formula, symmetry, theory, cohesive energy by diffusion Monte Carlo [eV per atom]
tetragonal BaC2, I4/mmm, diffusion Monte Carlo on cohesion (with LDA's fixed nodes), 5.83